Calculated properties

1. amorphous In-Ga-Zn-O (In:Ga:Zn = 1:1:2), O atom (neighbours Ga at 1.84 Å (which has 4 O), Ga at 1.88 Å (4 O), Zn at 1.95 Å (4 O)), sample 7, generated by quenching, no defect introduced: r²SCAN (remark: not checked against measurements; a learned potential made the glass) initial-state O 1s binding-energy shift (relative to its element's mean in the defect-free film) 0.23 eV
2. α-cristobalite SiO2(101) surface with 4.9 single silanol groups per nm², band of the Si-O stretch of O bonded to Hf and Si (mixed with the Si-O stretch of OH bonded to Si; one mode per cell) at the reacting site after the step O-Hf(OMe)3* → O-HfH(OMe)2* + H2C=O (earlier: Hf(OMe)4 monomer binds at O-H and loses OMe as MeOH), slab model with a cell area of 1.6 nm²: PBEsol (remark: not checked against measurements; another conformer than in r2SCAN+rVV10; the product may have lower forms) infrared intensity (per cell, field normal to the surface) 280 km/mol
3. baddeleyite-type hafnia, carbon atom occupying an oxygen lattice site next to a tantalum atom occupying a hafnium lattice site, charge +2, spin 1/2, on the O site with 3 Hf at a mean 2.08 Å, about C1 symmetry, nucleus: O with 1 Ta at 2.01 Å and 2 Hf at 2.11 to 2.20 Å, 2.6 Å from the atom with the most spin: HSE06 net p spin on the atom (in its PAW sphere) 0.041 electrons
4. Sn solute at the CSL-matched Cu(111)‖W(110) interface, solute coverage 1 atom per 1.11 nm², 10:8 coincidence cell, 5.3° rotation, W strained -0.3% and -2.3%: r²SCAN (remark: not checked against measurements; an idealized interface, with no sites tried inside the W) segregation energy from a substitutional site in bulk Cu (negative if bound) (most stable site) -0.24 eV
5. 4H-silicon carbide, magnesium atom occupying a silicon lattice site next to a magnesium atom occupying a silicon lattice site, 4H polytype, charge 0, spin 2, on the hexagonal site of Si and the quasi-cubic site of Si, about C1 symmetry, nucleus: Si with 4 C at 1.82 to 1.89 Å, 1.82 Å from the atom with the most spin: DD-PBE0 on HSE06 geometries (remark: a state with opposed spins is lower; the ground state is unsure; the isotropic part lacks core polarization) isotropic ²⁹Si hyperfine coupling a 8.45 MHz, axial ²⁹Si hyperfine coupling b (A∥ = a + 2b) -0.57 MHz
6. tetragonal Os2Al3 [I4/mmm], freestanding 0.66 nm thick membrane with (110) surface orientation, made, 3-layer slab: RPBE on rescaled r²SCAN geometries (remark: this method missed its lab check on elements' work functions) work function 4.64 eV
7. CH3CH2OH adsorbed on Ir(111) precovered with 1.9 (EtCp) per nm², 1.61 nm² cell: rev-vdW-DF2 (remark: this method missed its lab check on clean surfaces; the clean surface's cell may differ in width; it binds differently on the clean surface) change in adsorption energy from the clean surface (positive if weaker) 0.11 eV
8. a-In-Ga-O (cation ratio In:Ga = 1:1), O atom (bonded to 2 In and 2 Ga; 3.01 Å from the defect) at an O vacancy (charge +2; the missing O was bonded to 2 In and 1 Ga; nearest metals In at 1.9 Å, In at 2.3 Å, Ga at 2.6 Å, Ga at 3.1 Å and In at 3.2 Å): HSE06 on r²SCAN geometries (remark: such values missed their lab check; a learned potential made the glass; the sign means little, as η is near 1) quadrupole coupling C_Q of ¹⁷O 2.76 MHz
9. the aqueous cleavage of the Si-O bond of Si(OH)3-OC(O)CH3 (a cluster model of deposited SiO2) by F⁻, 3 further explicit waters, etchant at 1 mol/L, associative path: r²SCAN-D4/SMD//B3LYP-D4 (remark: this method missed its lab check; the change with temperature is unreliable) log10 of the Eyring rate per bond in s⁻¹ (80 °C, 1 mol/L of etchant) 7.9
10. rhombohedral LAO [R-3c], aluminum monovacancy, total magnetic moment 0 μB for q = -1 and 1 μB for q = -2: DD-r²SCAN (remark: one charge is never the lowest (negative U); one vibration describes it poorly; from an extrapolated curve; such values missed their lab check) Huang Rhys factor (charge -1, from the geometry of charge -2) 25, Huang Rhys factor (charge -2, from the geometry of charge -1) 120
11. GeS2 (amorphous), reaction S-S + HBr → S-Br + H-S of one molecule with one S-S bond, at one 2.06 Å bond picked for a low product, with the attacked S bonded to 1 S and 1 Ge, and the leaving S to 1 S and 1 Ge at an angle of 114° to the bond: r²SCAN on r²SCAN+rVV10 geometries (remark: barely checked against measurements; a learned potential made the glass; probably about 0.2 eV too low, to judge by coupled cluster on molecules) transition-state energy (relative to the free gas and the empty glass) 1.56 eV, activation barrier (from the molecule's lowest state beside the bond) 1.80 eV
12. an extra Co atom in amorphous Si4O5N2, charge +1, mean over cells: DD-PBE0 on r²SCAN geometries (remark: not checked against measurements; a learned potential made the glass) barrier to migrate 10 Å from its lowest site 1.51 eV